First-principles data

rev-vdW-DF2 gives the reaction Hf(N(CH3)2)3Cp(NH)* → Hf(HN(CH3)2)(N(CH3)2)2CpN* on Hf/N-terminated HfN(100) a r(N···H) of the scissile bond in the transition structure of 1.34 Å, a N-H separation at the saddle point for the nascent bond of 1.31 Å, a transition-state imaginary-mode wavenumber with immobile slab atoms, sign dropped of 1344 cm-1, a transition-state net Bader charge of the adsorbate of -1.40 e and a ΔZPE‡ (forward) of -0.15 eV.